Ta2WFe (P4/mmm) / MACE-MPA-0 (machine-learned potential) / c44: 76.38 GPa / maximum phonon frequency at Γ (simulation cell): 254.5 cm-1 / Poisson's ratio (Hill): 0.343 / polycrystalline longitudinal elastic wave velocity v_l: 5.123 km/s / polycrystalline shear wave velocity: 2.506 km/s / Debye characteristic temperature from elastic data: 333.8 K
W2Ag2CuAl3 (P4mm) / EAM (force field) / c44: 53.86 GPa / Poisson's ratio (Hill): 0.370 / polycrystalline longitudinal elastic wave velocity v_l: 4.299 km/s / polycrystalline shear wave velocity: 1.952 km/s / Debye characteristic temperature from elastic data: 258.3 K
CaYSeS (P4/mmm), 1 + 1 superlattice / MACE-MPA-0 (machine-learned potential) / c44: 32.85 GPa / maximum phonon frequency at Γ (simulation cell): 232.8 cm-1 / Poisson's ratio (Hill): 0.232 / polycrystalline longitudinal elastic wave velocity v_l: 5.436 km/s / polycrystalline shear wave velocity: 3.209 km/s / Debye characteristic temperature from elastic data: 369.6 K
CsLuTe2 (R-3m) / PET-OMat-S+D3(BJ) (machine-learned potential) / c44: 21.54 GPa / Poisson's ratio (Hill): 0.251 / polycrystalline longitudinal elastic wave velocity v_l: 2.949 km/s / polycrystalline shear wave velocity: 1.700 km/s / Debye characteristic temperature from elastic data: 168.5 K
Ba8PbGeP2 (P4/mmm), 1 + 1 superlattice / PET-OMat-S (machine-learned potential) / c44: 3.51 GPa / Poisson's ratio (Hill): 0.354 / polycrystalline longitudinal elastic wave velocity v_l: 2.633 km/s / polycrystalline shear wave velocity: 1.253 km/s / Debye characteristic temperature from elastic data: 119.8 K
Pu2Ir3Rh3B4 (P6/mmm), 1 + 1 superlattice / PET-OMat-S (machine-learned potential) / c44: 120.5 GPa / Poisson's ratio (Hill): 0.273 / polycrystalline longitudinal elastic wave velocity v_l: 5.110 km/s / polycrystalline shear wave velocity: 2.855 km/s / Debye characteristic temperature from elastic data: 398.3 K
Ba2MgCu3P4 (P-4m2) / PET-OMAD-S (machine-learned potential) / c44: 58.88 GPa / maximum phonon frequency at Γ (simulation cell): 328.8 cm-1 / Poisson's ratio (Hill): 0.266 / polycrystalline longitudinal elastic wave velocity v_l: 4.821 km/s / polycrystalline shear wave velocity: 2.721 km/s / Debye characteristic temperature from elastic data: 340.9 K
Sc3Bi2Te (P-3m1) / PET-OMAD-S (machine-learned potential) / c44: 56.49 GPa / maximum phonon frequency at Γ (simulation cell): 221.7 cm-1 / Poisson's ratio (Hill): 0.251 / polycrystalline longitudinal elastic wave velocity v_l: 3.954 km/s / polycrystalline shear wave velocity: 2.279 km/s / Debye characteristic temperature from elastic data: 255.9 K
Cr4Ga (I4/m) / PET-OMat-S (machine-learned potential) / c44: 107.5 GPa / Poisson's ratio (Hill): 0.289 / polycrystalline longitudinal elastic wave velocity v_l: 6.512 km/s / polycrystalline shear wave velocity: 3.549 km/s / Debye characteristic temperature from elastic data: 514.0 K
Ta2Cu3Ni3 (P-6m2) / MACE-MPA-0 (machine-learned potential) / c44: 55.41 GPa / maximum phonon frequency at Γ (simulation cell): 217.0 cm-1 / Poisson's ratio (Hill): 0.345 / polycrystalline longitudinal elastic wave velocity v_l: 4.612 km/s / polycrystalline shear wave velocity: 2.243 km/s / Debye characteristic temperature from elastic data: 320.3 K
2H-silicon carbide (P63mc) / DFT (PBEsol) / c44: 150.0 GPa / Poisson's ratio (Hill): 0.174 / theoretical Vickers hardness (H_v, empirical model): 27.88 GPa / polycrystalline longitudinal elastic wave velocity v_l: 12.07 km/s / polycrystalline shear wave velocity: 7.579 km/s / Debye characteristic temperature from elastic data: 1140 K [measured: SiC (phase not stated): Poisson's ratio 0.19 (298 K), Vickers hardness 2400 kgf/mm² (ceramic, 97% dense), longitudinal speed of sound 11.82 km/s (ceramic, 293 K, sintered), transverse speed of sound 7485 m/s (ceramic), Debye temperature 1150 K (300 K)]
MgNbCo2 (Fm-3m) / DFT (r2SCAN) / c44: 99.57 GPa / largest local magnetic moment (spin contribution): 0.905 μ_B / Poisson's ratio (Hill): 0.265 / polycrystalline longitudinal elastic wave velocity v_l: 6.188 km/s / polycrystalline shear wave velocity: 3.498 km/s / Debye characteristic temperature from elastic data: 484.5 K
TaNbZn4Tl2 (P4/mmm), 1 + 1 superlattice / SevenNet-l3i5 (machine-learned potential) / c44: 42.54 GPa / Poisson's ratio (Hill): 0.401 / polycrystalline longitudinal elastic wave velocity v_l: 3.276 km/s / polycrystalline shear wave velocity: 1.330 km/s / Debye characteristic temperature from elastic data: 172.4 K
YCoFeSi2 (I-4m2) / PET-OMat-S (machine-learned potential) / c44: 98.12 GPa / maximum phonon frequency at Γ (simulation cell): 416.5 cm-1 / Poisson's ratio (Hill): 0.233 / polycrystalline longitudinal elastic wave velocity v_l: 6.825 km/s / polycrystalline shear wave velocity: 4.028 km/s / Debye characteristic temperature from elastic data: 541.4 K
InBiTeSe (R-3m), 2 + 2 superlattice / DFT (PBEsol) / c44: 40.04 GPa / Poisson's ratio (Hill): 0.266 / polycrystalline longitudinal elastic wave velocity v_l: 3.096 km/s / polycrystalline shear wave velocity: 1.749 km/s / Debye characteristic temperature from elastic data: 187.3 K
Cs2MoI3Br3 (P-3m1), 2 + 2 superlattice / PET-OMat-S (machine-learned potential) / c44: 0.47 GPa / Poisson's ratio (Hill): 0.329
Ga4PN2Sb (I-4) / MACE-MPA-0 (machine-learned potential) / c44: 41.50 GPa / maximum phonon frequency at Γ (simulation cell): 364.9 cm-1 / Poisson's ratio (Hill): 0.295 / theoretical Vickers hardness (H_v, empirical model): 4.685 GPa / polycrystalline longitudinal elastic wave velocity v_l: 4.430 km/s / polycrystalline shear wave velocity: 2.390 km/s
SrLu2H8 (P4/mmm) / PET-OMAD-S (machine-learned potential) / c44: 32.65 GPa / maximum phonon frequency at Γ (simulation cell): 1303 cm-1 / Poisson's ratio (Hill): 0.211 / polycrystalline longitudinal elastic wave velocity v_l: 4.168 km/s / polycrystalline shear wave velocity: 2.521 km/s / Debye characteristic temperature from elastic data: 352.5 K
MoFePt2 (P4/mmm) / PET-OMat-S (machine-learned potential) / c44: 124.9 GPa / maximum phonon frequency at Γ (simulation cell): 245.2 cm-1 / Poisson's ratio (Hill): 0.281 / polycrystalline longitudinal elastic wave velocity v_l: 4.839 km/s / polycrystalline shear wave velocity: 2.671 km/s / Debye characteristic temperature from elastic data: 361.7 K
BaPtInGe2 (I4mm) / PET-MAD-S 1.6 (machine-learned potential) / c44: 37.47 GPa / maximum phonon frequency at Γ (simulation cell): 189.2 cm-1 / Poisson's ratio (Hill): 0.307 / polycrystalline longitudinal elastic wave velocity v_l: 3.807 km/s / polycrystalline shear wave velocity: 2.009 km/s / Debye characteristic temperature from elastic data: 233.6 K
Y2FeAu (P4/mmm) / PET-OMat-S (machine-learned potential) / c44: 24.80 GPa / maximum phonon frequency at Γ (simulation cell): 182.4 cm-1 / Poisson's ratio (Hill): 0.322 / polycrystalline longitudinal elastic wave velocity v_l: 3.457 km/s / polycrystalline shear wave velocity: 1.773 km/s / Debye characteristic temperature from elastic data: 214.5 K
strontium oxide (P63/mmc) / DFT (r2SCAN) / c44: 38.01 GPa / Poisson's ratio (Hill): 0.271 / polycrystalline longitudinal elastic wave velocity v_l: 5.524 km/s / polycrystalline shear wave velocity: 3.098 km/s / Debye characteristic temperature from elastic data: 399.8 K [measured: SrO (Fm-3m): longitudinal speed of sound 5.674 km/s (300 K, Hill average of single-crystal elastic constants), transverse speed of sound 3.43 km/s (300 K, Hill average of single-crystal elastic constants); SrO (phase not stated): Poisson's ratio 0.208 (160 K, Hill average of single-crystal elastic constants); SrO (rock salt, Fm-3m): Debye temperature 446 K (calorimetric, from very high temperature heat capacity)]
Y2MoO2 (I4/mmm) / DFT (PBEsol) / c44: 29.55 GPa / maximum phonon frequency at Γ (simulation cell): 525.6 cm-1 / largest local magnetic moment (spin contribution): 2.838 μ_B / Poisson's ratio (Hill): 0.309 / polycrystalline longitudinal elastic wave velocity v_l: 4.831 km/s / polycrystalline shear wave velocity: 2.538 km/s
MgTaAu2 (P4/mmm) / MACE-MPA-0 (machine-learned potential) / c44: 80.47 GPa / maximum phonon frequency at Γ (simulation cell): 248.0 cm-1 / Poisson's ratio (Hill): 0.335 / polycrystalline longitudinal elastic wave velocity v_l: 3.601 km/s / polycrystalline shear wave velocity: 1.794 km/s / Debye characteristic temperature from elastic data: 230.9 K